Relaxed structures from a DFT study of interstitial O near the interface of Al2O3 on Ge(001)

They can include metastable forms and reference structures, such as a clean host or a free molecule. Learned potentials proposed many of the starting structures, and made any amorphous part.

A periodic cell (Al52Ge96H4O91, charge -2), relaxed in r2SCAN:
243
Lattice="11.3521 0 0 0 11.3521 0 0.9681 0.4424 29.8057" pbc="T T T"
Ge 5.875 10.071 0.007
Ge 4.438 4.171 0.482
Ge 2.174 1.856 0.578
O 9.371 8.01 0.641
Ge 7.528 1.401 0.664
Ge 7.629 7.497 0.744
Ge 10.648 4.859 0.853
Ge 1.135 6.549 0.884
Ge 10.103 9.584 1.018
Ge 3.55 0.03 1.749
Ge 0.375 2.969 1.933
Ge 6.008 2.858 1.959
Ge 3.135 5.686 1.982
Ge 8.806 5.782 2.119
Ge 5.969 8.71 2.071
Ge 8.821 11.323 2.142
Ge 0.472 8.497 2.259
Ge 1.916 10.168 3.342
Ge 4.574 1.488 3.446
Ge 10.31 1.497 3.383
Ge 7.381 4.324 3.42
Ge 4.51 7.21 3.377
Ge 1.793 4.267 3.497
Ge 10.222 7.179 3.592
Ge 7.393 10 3.596
Ge 0.382 0.093 4.815
Ge 8.828 2.9 4.817
Ge 5.979 5.798 4.809
Ge 3.16 8.661 4.837
Ge 5.995 0.135 4.913
Ge 3.213 2.907 4.912
Ge 0.346 5.73 4.884
Ge 8.842 8.615 4.986
Ge 1.763 1.499 6.298
Ge 7.438 1.521 6.311
Ge 10.258 4.318 6.258
Ge 4.585 4.393 6.282
Ge 1.737 7.215 6.266
Ge 7.392 7.174 6.308
Ge 4.598 10.024 6.289
Ge 10.283 10.08 6.297
Ge 8.858 0.119 7.728
Ge 0.318 2.926 7.691
Ge 6.006 2.968 7.693
Ge 8.847 5.749 7.678
Ge 3.16 5.805 7.689
Ge 0.311 8.619 7.694
Ge 5.998 8.622 7.715
Ge 3.177 11.428 7.702
Ge 4.585 1.527 9.114
Ge 10.264 1.542 9.138
Ge 1.729 4.375 9.105
Ge 7.438 4.358 9.11
Ge 4.564 7.219 9.111
Ge 10.234 7.194 9.121
Ge 1.734 10.034 9.096
Ge 7.418 10.046 9.131
Ge 3.114 2.915 10.521
Ge 8.83 2.947 10.546
Ge 6.016 5.805 10.473
Ge 11.672 5.792 10.549
Ge 3.126 8.624 10.509
Ge 8.814 8.617 10.549
Ge 0.348 11.47 10.508
Ge 6.026 11.495 10.556
Ge 4.582 4.377 11.823
Ge 4.525 10.066 11.884
Ge 10.252 10.094 11.89
Ge 1.705 1.507 12.012
Ge 7.454 1.55 12.022
Ge 10.268 4.334 11.959
Ge 7.366 7.196 11.966
Ge 1.716 7.257 11.976
Ge 5.948 3.03 13.316
Ge 3.193 5.766 13.252
Ge 8.843 5.767 13.332
Ge 5.884 8.657 13.307
Ge 11.638 8.752 13.359
Ge 3.154 11.421 13.4
Ge 8.97 11.499 13.414
Ge 11.567 2.852 13.459
Ge 1.814 4.306 14.634
Ge 7.367 10.086 14.599
Ge 4.659 1.484 14.736
Ge 10.202 7.297 14.694
Ge 7.455 4.327 14.778
Ge 4.477 7.205 14.755
Ge 1.644 10.154 14.918
Ge 10.133 1.619 15.142
Ge 11.775 5.87 15.83
Ge 6.469 0.493 15.977
Ge 6.26 6.061 15.986
Ge 8.562 8.575 16.028
Ge 3.109 2.788 16.098
Ge 2.775 8.363 16.145
Ge 7.948 2.476 16.349
Ge 0.567 0.441 16.561
O 7.456 7.248 16.68
O 1.492 7.062 16.829
H 11.055 5.17 16.996
O 1.766 1.912 17.09
O 6.358 3.148 17.359
O 9.084 9.51 17.382
H 5.98 11.508 17.372
O 3.565 9.151 17.458
O 3.567 3.562 17.64
O 5.761 5.859 17.714
O 8.697 2.343 18.042
O 11.691 11.013 18.085
O 6.452 9.166 18.197
Al 5.23 4.232 18.383
Al 6.571 7.359 18.541
Al 1.833 3.162 18.561
Al 0.981 6.777 18.586
Al 4.757 9.191 18.686
O 1.671 5.106 18.812
Al 7.029 2.426 18.952
O 11.399 3.077 18.963
Al 8.32 9.383 18.983
O 5.747 1.303 19.214
O 1.252 8.347 19.187
O 10.734 6.226 19.315
O 8.113 7.588 19.385
Al 11.675 9.798 19.385
Al 9.856 2.238 19.517
O 5.016 7.686 19.558
O 6.588 3.964 19.713
O 4.344 4.787 19.811
O 10.038 9.181 19.831
O 4.425 10.412 19.92
Al 11.188 4.597 20.019
O 7.677 10.682 20.027
O 2.47 3.022 20.216
Al 5.99 11.316 20.208
O 8.092 1.902 20.318
Al 2.694 4.94 20.337
Al 9.771 7.45 20.322
O 10.253 0.713 20.536
O 9.745 3.761 20.653
O 1.33 10.713 20.695
Al 5.603 4.438 21.122
O 2.94 6.586 21.1
Al 3.067 10.493 21.093
Al 8.544 0.336 21.321
O 1.04 4.979 21.279
Al 4.512 7.526 21.27
Al 8.378 3.144 21.575
Al 11.595 0.458 21.662
O 5.633 6.139 21.668
O 11.15 7.388 21.706
O 8.759 6.997 21.799
Al 2.683 2.41 21.869
Al 1.376 6.621 21.942
O 3.414 0.674 22.009
O 4.531 3.324 22.048
O 6.202 8.527 22.022
O 3.479 9.014 22.011
O 6.212 11.529 21.983
Al 7.051 6.998 22.243
O 0.929 1.924 22.312
O 7.227 4.231 22.3
O 8.792 1.702 22.543
O 8.481 10.358 22.622
Al 6.726 9.885 23.024
Al 4.862 0.618 23.071
Al 10.017 7.128 23.052
O 11.243 10.911 23.16
O 2.529 3.294 23.475
O 1.672 6.734 23.607
Al 4.249 3.495 23.797
Al 3.796 9.079 23.783
O 7.361 6.448 23.901
O 5.074 10.388 23.861
Al 9.719 10.266 23.954
Al 0.859 2.731 24.057
Al 7.067 4.611 24.067
O 10.351 5.813 24.225
O 9.978 8.485 24.152
O 4.747 1.858 24.301
Al 8.828 1.883 24.258
O 4.4 7.589 24.343
O 10.257 2.943 24.4
O 7.321 2.797 24.521
O 5.261 4.799 24.494
O 2.531 10.033 24.649
Al 0.987 10.933 24.602
O 7.083 9.107 24.683
Al 12.087 5.968 24.762
O 8.991 11.611 24.933
O 1.274 1.266 25.047
O 0.852 4.274 25.189
Al 7.572 7.486 25.32
Al 9.883 4.437 25.387
Al 4.847 6.353 25.441
O 8.105 4.734 25.641
O 11.15 10.08 25.605
Al 10.629 8.289 25.981
Al 6.315 10.05 26.042
O 6.504 0.462 26.058
Al 5.082 1.518 26.052
O 11.953 7.016 26.181
Al 7.243 3.265 26.291
O 8.957 7.668 26.349
O 6.306 6.864 26.43
Al 3.173 10.159 26.39
O 3.656 0.599 26.473
O 2.726 3.113 26.677
O 3.721 5.883 26.718
Al 8.339 11.709 26.654
Al 2.062 1.463 26.788
O 8.472 2.181 26.846
O 5.596 3.028 26.787
O 4.834 9.593 26.791
Al 12.22 3.87 26.971
O 10.405 4.09 27.032
O 2.708 8.506 26.982
O 7.814 9.998 27.032
O 1.613 10.992 27.217
Al 2.098 6.845 27.323
O 11.876 2.194 27.469
Al 11.176 10.58 27.51
O 9.912 0.426 27.555
Al 3.438 4.355 27.649
Al 10.087 2.302 27.747
O 10.527 8.955 27.685
O 1.741 5.106 27.883
Al 8.772 8.753 27.889
Al 6.452 6.78 28.259
Al 3.902 8.601 28.405
O 6.201 5.151 28.835
O 8.091 7.322 28.841
H 5.738 10.378 28.804
O 2.52 1.387 29.007
O 2.589 7.324 29.019
O 5.324 7.828 28.978
Al 2.117 11.049 28.983
H 11.081 5.082 29.259
O 3.364 9.982 29.319
O 11.771 10.728 29.326
O 9.61 2.65 29.414
O 3.957 3.753 29.382
O 8.424 9.698 29.464
O 7.308 0.87 29.553

A periodic cell (Al52Ge96H4O91, charge -2), relaxed in r2SCAN:
243
Lattice="11.3521 0 0 0 11.3521 0 0.9681 0.4424 29.8057" pbc="T T T"
Ge 4.971 10.482 0.041
Ge 4.353 4.252 0.511
Ge 7.381 1.424 0.637
Ge 2.088 1.872 0.572
Ge 9.363 9.684 0.562
O 9.257 7.877 0.741
Ge 10.631 4.874 0.851
Ge 1.034 6.653 0.915
Ge 7.55 7.26 0.904
Ge 3.425 0.134 1.842
Ge 5.952 2.925 1.947
Ge 0.342 2.986 1.945
Ge 5.894 8.804 1.866
Ge 3.062 5.768 2.003
Ge 0.151 8.684 2.008
Ge 8.676 11.366 2.155
Ge 8.829 5.668 2.251
Ge 10.302 1.444 3.343
Ge 4.601 7.225 3.316
Ge 1.833 10.021 3.261
Ge 4.614 1.507 3.459
Ge 7.352 4.249 3.493
Ge 1.788 4.271 3.493
Ge 10.246 7.221 3.56
Ge 7.328 9.918 3.554
Ge 8.846 2.828 4.828
Ge 5.971 5.778 4.817
Ge 3.193 8.619 4.778
Ge 0.409 11.402 4.759
Ge 5.99 0.078 4.902
Ge 3.194 2.889 4.906
Ge 0.336 5.734 4.864
Ge 8.826 8.593 4.961
Ge 10.253 4.309 6.241
Ge 1.759 7.197 6.234
Ge 1.743 1.473 6.277
Ge 7.433 1.468 6.308
Ge 4.582 4.366 6.278
Ge 7.388 7.16 6.304
Ge 4.563 10.004 6.277
Ge 10.286 10.055 6.257
Ge 0.31 2.912 7.674
Ge 6.007 2.936 7.681
Ge 8.839 5.731 7.67
Ge 3.157 5.784 7.68
Ge 0.321 8.598 7.66
Ge 5.987 8.612 7.698
Ge 3.159 11.412 7.693
Ge 8.869 11.434 7.717
Ge 4.584 1.501 9.104
Ge 10.262 1.524 9.125
Ge 7.434 4.337 9.1
Ge 1.729 4.351 9.095
Ge 4.563 7.203 9.1
Ge 10.245 7.172 9.099
Ge 1.724 10.013 9.087
Ge 7.421 10.016 9.121
Ge 3.119 2.896 10.512
Ge 8.829 2.929 10.538
Ge 6.015 5.789 10.465
Ge 11.676 5.773 10.538
Ge 3.125 8.608 10.5
Ge 8.824 8.589 10.536
Ge 0.345 11.454 10.5
Ge 6.033 11.472 10.546
Ge 4.583 4.362 11.818
Ge 10.269 4.319 11.95
Ge 4.529 10.048 11.877
Ge 10.252 10.074 11.882
Ge 1.709 1.489 12.004
Ge 7.454 1.535 12.016
Ge 1.717 7.24 11.97
Ge 7.374 7.176 11.958
Ge 3.196 5.753 13.248
Ge 5.954 3.019 13.313
Ge 8.847 5.75 13.331
Ge 5.892 8.64 13.299
Ge 11.574 2.84 13.45
Ge 11.643 8.739 13.353
Ge 3.164 11.41 13.396
Ge 8.969 11.477 13.404
Ge 1.816 4.296 14.633
Ge 7.364 10.076 14.601
Ge 4.665 1.478 14.736
Ge 4.487 7.188 14.75
Ge 10.204 7.287 14.69
Ge 7.461 4.313 14.784
Ge 1.654 10.143 14.913
Ge 10.149 1.59 15.125
Ge 11.78 5.865 15.828
Ge 6.477 0.494 15.979
Ge 6.267 6.05 15.991
Ge 8.568 8.57 16.027
Ge 3.116 2.784 16.099
Ge 2.791 8.356 16.14
Ge 7.992 2.454 16.326
Ge 0.585 0.43 16.56
O 7.455 7.249 16.691
O 1.5 7.06 16.827
H 11.067 5.169 17.002
O 1.781 1.903 17.099
O 6.352 3.137 17.375
O 9.091 9.506 17.384
H 5.996 11.505 17.376
O 3.578 9.134 17.464
O 3.57 3.561 17.647
O 5.77 5.854 17.726
O 8.714 2.35 18.029
O 11.705 11.009 18.09
O 6.465 9.172 18.211
Al 5.242 4.224 18.386
Al 6.586 7.358 18.534
Al 1.857 3.156 18.563
Al 0.993 6.778 18.578
Al 4.768 9.19 18.69
O 1.685 5.11 18.821
Al 7.038 2.421 18.941
O 11.422 3.081 18.962
Al 8.323 9.385 18.981
O 1.265 8.341 19.2
O 5.753 1.312 19.268
O 10.747 6.23 19.313
O 8.125 7.591 19.387
Al 11.691 9.795 19.384
Al 9.875 2.251 19.496
O 5.036 7.689 19.572
O 6.617 3.957 19.736
O 4.363 4.785 19.822
O 10.049 9.186 19.835
O 4.433 10.406 19.931
Al 11.208 4.603 20.011
O 7.686 10.681 20.044
O 2.49 3.022 20.226
Al 5.997 11.308 20.234
O 8.123 1.893 20.292
Al 2.709 4.946 20.338
Al 9.781 7.452 20.314
O 10.29 0.726 20.525
O 9.758 3.768 20.639
O 1.356 10.711 20.7
Al 5.616 4.441 21.129
O 2.953 6.598 21.104
Al 3.087 10.494 21.109
Al 8.607 0.339 21.291
O 1.055 4.98 21.282
Al 4.527 7.528 21.278
Al 8.371 3.158 21.538
Al 11.627 0.468 21.65
O 5.638 6.141 21.689
O 11.158 7.386 21.708
O 8.766 6.985 21.791
Al 2.711 2.417 21.881
Al 1.385 6.622 21.938
O 6.226 8.528 22.045
O 6.178 11.462 22.032
O 3.427 0.661 22.054
O 4.554 3.32 22.064
O 3.524 9.035 22.054
O 0.956 1.928 22.318
O 7.25 4.255 22.303
Al 7.065 6.993 22.251
O 8.769 1.71 22.521
O 8.534 10.358 22.593
Al 10.019 7.111 23.042
Al 6.797 9.89 22.996
Al 4.861 0.598 23.131
O 11.25 10.93 23.145
O 2.547 3.301 23.488
O 1.691 6.722 23.604
Al 4.267 3.5 23.811
Al 3.792 9.069 23.829
O 7.376 6.478 23.92
Al 9.743 10.264 23.96
O 5.125 10.385 24.011
Al 0.873 2.725 24.062
Al 7.079 4.636 24.064
O 9.981 8.465 24.144
Al 8.801 1.886 24.232
O 10.356 5.794 24.21
O 4.743 1.859 24.333
O 10.245 2.918 24.398
O 4.426 7.594 24.375
O 7.308 2.815 24.521
O 5.274 4.811 24.505
Al 0.993 10.956 24.584
Al 12.095 5.944 24.744
O 7.159 9.147 24.69
O 2.525 10.041 24.659
O 8.899 11.594 24.907
O 1.278 1.272 25.062
O 0.836 4.254 25.188
Al 9.886 4.419 25.373
Al 7.574 7.509 25.353
Al 4.848 6.349 25.474
O 11.111 10.104 25.542
O 8.111 4.756 25.634
Al 6.116 10.093 25.819
Al 10.642 8.274 25.944
O 6.469 0.467 26.083
Al 5.046 1.553 26.098
O 11.943 6.992 26.153
Al 7.218 3.31 26.289
O 8.947 7.76 26.39
Al 3.122 10.165 26.431
O 3.639 0.607 26.503
O 6.306 6.878 26.45
Al 8.269 0.422 26.622
O 2.705 3.109 26.707
O 3.699 5.88 26.727
Al 2.048 1.46 26.843
O 5.577 3.065 26.794
O 4.779 9.593 26.757
O 8.419 2.213 26.855
Al 12.195 3.857 26.979
O 10.382 4.08 27.025
O 2.652 8.504 26.999
O 7.615 9.965 27.175
O 1.582 10.99 27.213
Al 2.059 6.838 27.334
O 9.873 0.435 27.409
Al 11.148 10.602 27.427
O 11.845 2.187 27.484
O 10.643 8.922 27.631
Al 10.05 2.297 27.741
Al 3.402 4.365 27.674
O 1.701 5.104 27.882
Al 8.905 8.745 28.007
H 7.122 10.205 28.001
Al 6.416 6.843 28.287
Al 3.81 8.584 28.447
O 6.168 5.216 28.877
O 8.041 7.42 28.898
O 2.464 1.352 29.016
O 2.562 7.281 29.031
O 5.268 7.875 28.982
Al 1.97 11.027 29.04
O 11.597 10.78 29.244
H 11.004 5.052 29.286
O 3.245 9.971 29.333
O 8.888 9.996 29.314
O 9.559 2.575 29.407
O 3.926 3.745 29.383
O 7.118 0.974 29.522

A periodic cell (Al52Ge96H4O91, charge -2), relaxed in r2SCAN:
243
Lattice="11.3521 0 0 0 11.3521 0 0.9681 0.4424 29.8057" pbc="T T T"
Ge 4.444 4.272 0.428
Ge 6.506 8.514 0.366
Ge 7.472 1.562 0.647
Ge 2.362 2.003 0.595
Ge 0.965 6.495 0.828
Ge 10.399 4.888 0.911
Ge 9.746 9.696 0.854
Ge 0.276 2.971 1.85
Ge 3.046 5.71 1.924
Ge 5.978 2.987 1.956
Ge 8.541 6.136 1.967
Ge 0.098 8.387 2.109
Ge 3.924 10.847 2.135
Ge 8.711 0.093 2.166
Ge 5.576 8.944 2.573
Ge 1.754 9.94 3.232
Ge 4.71 1.441 3.442
Ge 10.287 1.541 3.383
Ge 1.736 4.223 3.431
Ge 7.436 4.423 3.376
Ge 4.419 7.036 3.513
Ge 10.106 7.06 3.634
Ge 7.445 10.03 3.7
Ge 0.377 0.075 4.744
Ge 3.178 2.825 4.818
Ge 8.815 2.917 4.813
Ge 0.346 5.679 4.874
Ge 5.974 5.7 4.871
Ge 3.03 8.542 4.871
Ge 6.054 0.148 5.032
Ge 8.848 8.561 5.035
Ge 1.746 1.46 6.268
Ge 4.559 4.279 6.274
Ge 10.24 4.304 6.268
Ge 1.67 7.131 6.338
Ge 7.342 7.156 6.339
Ge 4.529 9.999 6.253
Ge 10.306 10.051 6.286
Ge 7.478 1.556 6.382
Ge 0.306 2.898 7.68
Ge 5.99 2.935 7.745
Ge 3.151 5.723 7.694
Ge 8.826 5.736 7.691
Ge 0.289 8.59 7.733
Ge 5.941 8.612 7.711
Ge 3.15 11.405 7.701
Ge 8.892 11.451 7.738
Ge 4.571 1.482 9.136
Ge 1.719 4.323 9.121
Ge 7.429 4.343 9.133
Ge 4.549 7.171 9.109
Ge 10.21 7.166 9.148
Ge 1.728 10.006 9.113
Ge 7.407 10.025 9.115
Ge 10.282 1.514 9.157
Ge 3.11 2.878 10.543
Ge 6.014 5.79 10.493
Ge 3.124 8.586 10.512
Ge 0.357 11.446 10.533
Ge 8.833 2.92 10.552
Ge 11.667 5.76 10.557
Ge 8.793 8.596 10.559
Ge 6.029 11.461 10.566
Ge 4.581 4.352 11.833
Ge 4.531 10.027 11.89
Ge 10.246 10.07 11.899
Ge 1.711 1.476 12.04
Ge 7.456 1.524 12.029
Ge 10.27 4.304 11.971
Ge 1.714 7.228 11.984
Ge 7.363 7.176 11.989
Ge 5.956 3.009 13.322
Ge 3.196 5.743 13.263
Ge 8.848 5.743 13.34
Ge 5.887 8.635 13.328
Ge 11.643 8.729 13.365
Ge 3.17 11.39 13.413
Ge 8.972 11.477 13.427
Ge 11.574 2.83 13.477
Ge 7.371 10.065 14.618
Ge 4.676 1.46 14.743
Ge 1.823 4.284 14.65
Ge 10.212 7.272 14.697
Ge 7.468 4.299 14.788
Ge 4.488 7.176 14.768
Ge 1.658 10.127 14.928
Ge 10.146 1.592 15.157
Ge 11.785 5.852 15.843
Ge 6.482 0.477 15.995
Ge 6.279 6.039 15.996
Ge 8.581 8.554 16.032
Ge 3.132 2.77 16.108
Ge 2.796 8.342 16.159
Ge 7.971 2.454 16.367
Ge 0.59 0.423 16.57
O 7.484 7.221 16.687
O 1.506 7.046 16.836
H 11.066 5.159 17.014
O 1.792 1.895 17.102
O 6.396 3.143 17.374
O 9.124 9.487 17.38
H 5.978 11.498 17.386
O 3.596 9.117 17.474
O 3.599 3.543 17.649
O 5.783 5.847 17.727
O 8.73 2.328 18.059
O 11.723 10.994 18.094
O 6.492 9.148 18.191
Al 5.264 4.219 18.396
Al 6.612 7.344 18.547
Al 1.863 3.145 18.572
Al 1.01 6.758 18.593
Al 4.8 9.174 18.69
O 1.705 5.089 18.814
Al 7.07 2.424 18.971
O 11.431 3.058 18.982
Al 8.365 9.369 18.984
O 5.789 1.296 19.214
O 1.286 8.326 19.2
O 10.768 6.208 19.329
O 8.155 7.575 19.388
Al 11.715 9.781 19.394
Al 9.886 2.218 19.54
O 5.073 7.681 19.582
O 6.629 3.964 19.724
O 4.383 4.773 19.826
O 10.077 9.165 19.834
O 4.474 10.405 19.917
Al 11.221 4.579 20.033
O 7.722 10.665 20.026
O 2.509 3.013 20.225
Al 6.04 11.306 20.203
O 8.123 1.897 20.343
Al 2.73 4.93 20.338
Al 9.805 7.438 20.326
O 10.276 0.697 20.557
O 9.786 3.744 20.678
O 1.375 10.706 20.696
Al 5.646 4.431 21.135
O 2.979 6.582 21.081
Al 3.115 10.49 21.085
O 1.078 4.977 21.283
Al 4.549 7.514 21.285
Al 8.536 0.323 21.356
Al 8.423 3.129 21.605
Al 11.632 0.447 21.661
O 5.674 6.131 21.689
O 11.189 7.396 21.714
O 8.8 6.984 21.806
Al 2.742 2.395 21.872
Al 1.418 6.629 21.922
O 3.48 0.668 22
O 3.521 9.009 22
O 6.31 11.562 21.965
O 4.588 3.301 22.056
O 6.268 8.52 22.074
O 0.986 1.903 22.317
O 7.275 4.226 22.322
Al 7.095 6.984 22.269
O 8.835 1.683 22.568
O 8.516 10.339 22.666
Al 4.949 0.626 23.039
Al 10.055 7.124 23.054
Al 6.782 9.852 23.113
O 11.3 10.89 23.162
O 2.594 3.264 23.487
O 1.746 6.723 23.58
Al 4.315 3.469 23.811
Al 3.861 9.1 23.765
O 5.136 10.394 23.818
O 7.427 6.448 23.93
Al 9.777 10.263 23.965
Al 0.914 2.716 24.053
Al 7.126 4.601 24.091
O 10.411 5.804 24.208
O 10.012 8.474 24.178
O 4.858 1.839 24.299
Al 8.899 1.869 24.283
O 4.456 7.6 24.298
O 10.325 2.932 24.391
O 7.402 2.791 24.549
O 5.314 4.793 24.495
Al 1.062 10.93 24.588
Al 0.805 5.948 24.72
O 2.612 10.051 24.653
O 7.144 9.1 24.804
O 9.083 11.601 24.96
O 1.33 1.258 25.056
O 0.896 4.263 25.17
Al 9.959 4.427 25.377
Al 4.881 6.366 25.396
Al 7.661 7.456 25.373
O 11.244 10.07 25.609
O 8.182 4.74 25.652
Al 5.216 1.487 26.046
Al 10.726 8.275 25.951
O 12.023 7.019 26.113
O 6.623 0.4 26.155
Al 7.352 3.261 26.322
Al 6.477 9.992 26.266
O 3.742 0.622 26.449
O 6.328 6.86 26.419
O 9.07 7.601 26.418
Al 3.277 10.183 26.396
O 2.779 3.142 26.653
O 3.725 5.935 26.654
Al 8.471 11.702 26.699
Al 2.144 1.483 26.774
O 8.596 2.173 26.841
O 5.713 2.993 26.782
O 4.913 9.596 26.875
Al 0.917 3.879 26.96
O 10.466 4.084 27.027
O 2.755 8.549 26.971
O 8.068 9.981 27.132
Al 2.098 6.895 27.287
O 1.717 11.027 27.269
O 11.97 2.21 27.491
Al 11.301 10.568 27.489
O 10.044 0.423 27.577
Al 3.42 4.439 27.597
O 10.739 8.892 27.681
Al 10.184 2.302 27.776
O 1.746 5.158 27.836
Al 9.001 8.685 27.928
Al 6.339 6.786 28.224
H 4.909 0.769 28.523
Al 3.834 8.614 28.465
O 7.756 7.727 28.835
O 6.438 5.178 28.892
O 2.357 7.451 28.997
O 5.037 7.531 29.015
O 2.602 1.43 29.119
Al 2.148 11.114 29.062
O 3.991 3.965 29.248
O 6.413 9.996 29.219
H 11.042 5.06 29.256
O 11.788 10.744 29.35
O 7.293 1.149 29.401
O 9.698 2.646 29.442
O 3.412 10.034 29.389
Ge 5.766 11.58 29.638
O 9.227 9.483 29.739
